DFT results

Formula, Space group, Case, Theory, Remark, Result
Ta_Pt defect 4.6 Å below the Pt(111) surface, -, -, rev-vdW-DF2, this method missed its lab check on pure metals, substitution energy of Ta for Pt relative to bulk Ta and bulk Pt -3.63 eV
bare W(110) versus amorphous SiO2 with 4.1 OH per nm², -, "initial uptake of methoxo(methyl)bis(methylcyclopentadienyl)hafnium after the inhibitor butanal (100 Pa; a layer with a one-molecule gap in each cell wherever it stays), precursor at 10 Pa", transition-state theory on rev-vdW-DF2//r2SCAN+rVV10 (no better than guessing on published processes), "this method missed its lab check on sticking probabilities; first steps on ideal surfaces, not a film's selectivity; one patch of a glass that a learned potential made; the reference surface relaxed to a lower form; the slab has a lower form; this approach missed its lab check on selectivity; uptake on W(110) may be too high", log10(R_W(110)/R_SiO2) for uptake at 150 °C -9.9; log10(R_W(110)/R_SiO2) for uptake at 250 °C -8.7; log10(R_W(110)/R_SiO2) for uptake at 350 °C -7.4
surface dissociation step O2(ad) → 2 O(ad) on rhodium(111) with a pre-existing oxygen coverage of 6.0 atoms per nm², -, supercell area of 1.01 nm², optB88-vdW//rev-vdW-DF2, the same calculation in rev-vdW-DF2 missed its lab check on clean surfaces' barriers; any barrier to entering the layer is left out, "transition-state level on the energy profile, with the gas-phase reactant as zero -0.96 eV"
tetragonal tantalum trialuminide, I4/mmm, "Al_i, tetragonal D0_22-ordered, space group I4/mmm (No. 139)", DFT (r2SCAN), a host atom left its site as it relaxed, relaxation volume in a 256-site supercell 19.0 Å3; nearest defect atom–Al distance 2.30 angstrom
beta-silicon carbide, -, "B_C, 3C polytype, charge +1, spin 1, about C3v symmetry, nucleus: Si with 4 C at 1.88 to 1.89 Å, 3.64 Å from the atom with the most spin, mean of 3 alike", PBEsol on HSE06 geometries, the ground state is unsure, net unpaired spin inside the atomic Voronoi polyhedron 0.001 electrons
4H-SiC (P63mc) doped with 3.8×10²⁰ cm⁻³ Sb (0.781% of the Si sublattice), -, "charge-neutral periodic doping, hexagonal site bonded to 4 carbon atoms, cell fixed to the undoped r2SCAN lattice, dopant site symmetry 3m, no spin-orbit interaction", TASK on r2SCAN geometries, "not checked against measurements; another form is close in energy, and other methods may prefer it", "EF relative to the CB edge (undoped host, rigid bands, equal number of added electrons) 0.245 eV; N(EF) of the undoped host with rigid bands filled to the same electron concentration 3e+21 per eV per cm³"
wurtzite-type GaN with scandium substituted on 58.3% of the cation sites, -, "cell and ions relaxed to zero stress, one Sc28Ga20N48 SQS cell, single ferroelectric domain", r2SCAN+rVV10, -, clamped-ion contribution to the piezoelectric constant e33 -0.58 C m⁻²; internal-relaxation part of the piezoelectric stress coefficient e33 4.60 C m⁻²; clamped-ion elastic stiffness constant c33 297 GPa
Ge-alloyed polar Pca2₁ Hf0.5Zr0.5O2 with Ge on 18.8% of cation sites, -, "σ = 0, Hf13Zr13Ge6O64 SQS (one configuration), lowest path found for P reversal of 32 f.u., no constraint on the path", DFT (PBEsol), not checked against measurements; the polar phase is strongly distorted, ferroelectric switching barrier 105.4 meV per formula unit
Ti(CH3NCH2)* → Ti* + CH3NCH2* on the Al-terminated (110) surface of Al3Ti, -, -, optB88-vdW//rev-vdW-DF2, this method puts whole depositions too far uphill, reaction energy at infinite separation of the adsorbed species 1.13 eV
gas-phase reaction Nb(NtBu)(OiPr)3 → Nb(NtBu)(OiPr)2 + OiPr, -, -, ωB97M(2)//PBE0-D3(BJ), not checked against measurements, bond dissociation enthalpy at 298 K 457.6 kJ mol⁻¹
gaseous SnH2Cl2, -, -, PBE0-D3(BJ), -, "d(Sn-H), centre to ligand 1.697 angstrom; d(Sn-Cl), centre to ligand 2.318 angstrom; IAO atomic charge at the Sn center 1.02 e; q(Sn) of the central atom from Bader analysis 1.75 e"
a-SiO2 (4.1 OH/nm²), -, "Mo(CO)6 adsorbed on a full inhibitor layer of 2,2,6,6-tetramethyl-3,5-heptanedione (enol) (bound by Hthd + OH* → C11H19O2* + H2O; 1.4 per nm²), less one molecule per cell,, surface cell area 1.45 nm²", optB88-vdW//r2SCAN+rVV10, not checked against measurements; one patch of a glass that a learned potential made; the slab has a lower form, E_ads of the molecule (negative = bound) -1.05 eV
gaseous Fe(OH)(Me-amd), -, "name: (N,N'-dimethylacetamidinato)(hydroxo)iron", ωB97X-D3(BJ), -, Fe–O separation 1.811 angstrom; minimum center–ligand bond length r(Fe–N) 2.046 angstrom; longest center-to-ligand Fe–N distance 2.055 angstrom; ∠N–Fe–N 66 deg; smallest N–Fe–O valence angle 142 deg; largest N–Fe–O bond angle 152 deg
pseudomorphic Rh on clean MgO(100), -, -, DFT (PBEsol), the same calculation in r2SCAN+rVV10 missed its lab check on wetting, "differential formation energy per atom of monolayer 1, unstrained bulk metal reference (wetting if negative) 2.60 eV; formation energy per atom of monolayer 2 relative to the unstrained bulk metal -0.08 eV; formation energy per atom of monolayer 3 relative to the unstrained bulk metal 0.26 eV; formation energy of the first monolayer per unit area, from the bulk metal and the bare substrate 4.74 J/m2; Eb(1 ML) = (E_slab + N E_atom − EML/slab)/N 4.07 eV"
free-standing 2H-MoS2 monolayer with Ag at the Mo site, -, -, hybrid DFT (HSE06), not checked against measurements, "E_form (neutral, vs. fcc Ag and bcc Mo) 7.56 eV"
dissociation of SiH3Cl* into SiH3* and Cl* on the Si-terminated TiSi(210) surface (lattice parameters b < c < a), -, -, rev-vdW-DF2, -, "stretched Si-Cl bond length in the TS geometry (bond breaking) 2.67 angstrom; magnitude of the TS imaginary frequency with the slab atoms held fixed 119 1/cm; q_ads(TS), net Bader charge -0.83 e; zero-point energy contribution to the forward activation barrier -0.02 eV"
adlayer of EtCp on Si-terminated CoSi2(111), -, supercell area of 1.12 nm², r2SCAN+rVV10//rev-vdW-DF2, not checked against measurements; the surface itself rearranges; the thin slab's top layer has slid, mean energy of formation per adsorbate from CH4(g) and H2(g) at 4.5 per nm² 7.56 eV
amorphous GaZnO_x (Ga/Zn = 5/1), -, hydroxyl's H at interstitial H (charge +1), HSE06 on r2SCAN geometries, "such values missed their lab check, which had only other elements; a learned potential made the glass; some sites include a lasting rearrangement of the glass", "average absolute value of C_Q(²H) across 8 sites 0.238 MHz; magnitude of the ²H NQCC C_Q, lowest of 8 sites 0.110 MHz; max abs(C_Q) for ²H over 8 sites 0.295 MHz; standard deviation (1σ) of the magnitude of the ²H quadrupolar coupling constant C_Q over 8 sites 0.064 MHz"
interstitial H near the interface of Si3N4 on the polar faces of Al0.25Ga0.75N, -, "1.2 Å into the Al0.25Ga0.75N from interface 1, the metal face, (0001), of Al0.25Ga0.75N against Si3N4, bonded to 1 N at charge +1, bonded to 2 Al + 1 Ga at charge -1", DFT (r2SCAN), "one site in one model; one charge is only metastable; the H stays a proton, with its electrons on the stack's own atoms; the same calculation in HSE06 missed its lab check", "Et − Ev (+1/0), Al0.25Ga0.75N 3.04 eV"
hexagonal Ca2Ni12As7, P-6, relaxed using the r2SCAN functional, PBEsol + Boltzmann transport with a constant mean free path, the same calculation in r2SCAN missed its lab check; the mean Hall coefficient's sign depends on the scattering that is assumed; so anisotropic that a polycrystal's value can lie far from the mean, ordinary Hall effect (OHE) coefficient in a weak a-axis magnetic field at 295 K (negative for electrons) 0.214 ×10⁻¹⁰ m³/C; normal Hall coefficient at 295 K in a weak magnetic field parallel to c (negative for n-type conduction) -1.73 ×10⁻¹⁰ m³/C; orientationally averaged weak-field ordinary Hall coefficient at 295 K -0.435 ×10⁻¹⁰ m³/C
amorphous phase of InGaZnO4 (3 K/ps quench), -, "In atom (bonded to 5 O; 3.83 Å from the defect) at interstitial H (charge -1; as H on metal; nearest metals In at 1.7 Å, Zn at 2.5 Å, Ga at 2.7 Å, Ga at 2.7 Å and Ga at 3.6 Å)", LAK on r2SCAN geometries, "such values missed their lab check, which had only other elements; a learned potential made the glass; usually not the lowest form at this charge; includes a lasting rearrangement of the glass", ¹¹⁵In NQCC (C_Q) 354 MHz
clean copper (111) surface, -, "reaction [C4H9O3P]H* + RuO4 → [C4H9O3P]ORuO2(OH)* at a full inhibitor layer of butylphosphonic acid (bound by BuPO3H2 → PC4H10O3* + ½ H2; 5.4 per nm²), supercell area 1.48 nm², p_gas = 10 Pa", transition-state theory on r2SCAN+rVV10, "not checked against measurements; the adsorbed precursor is ionized, so this holds only at about one per cell; with estimated vibrations", "lg(r_net / s⁻¹) per site, competing pathways excluded, T = 150 °C -5.9; lg(r_net / s⁻¹) per site, competing pathways excluded, T = 250 °C -4.7; lg(r_net / s⁻¹) per site, competing pathways excluded, T = 350 °C -3.9"
clean tungsten (110) surface, -, "reaction Mo(MeCp)(CO)2(NO) → O* + C8H7MoNO2* (Mo(MeCp)(CO)2(NO) = dicarbonyl(methylcyclopentadienyl)(nitrosyl)molybdenum) at a full inhibitor layer of (dimethylamino)trimethylsilane (bound by SiMe3(NMe2) → SiC5H14N* + ½ H2; 2.0 per nm²), supercell area 1.48 nm², p_gas = 10 Pa", transition-state theory on r2SCAN+rVV10, "not checked against measurements; from a constrained structure, not a true saddle; the inhibitors move aside, over an unknown barrier; the top may be a constrained point on the way into the layer; with estimated vibrations", log10(ν / s⁻¹) of the reaction out of the adsorbed state at 250 °C 9.3; log10[k(250 °C)/s⁻¹] for the adsorbed precursor state reacting 5.9
wurtzite zinc(II) oxide, P63mc, "H_i-N_O associate, charge +1, spin 1/2, about Cs symmetry, nucleus: O with 4 Zn at 1.96 to 1.98 Å, 3.22 Å from the atom with the most spin, mean of 2 alike", hybrid DFT (HSE06), -, site-projected net spin of p character (PAW sphere) 0.018 electrons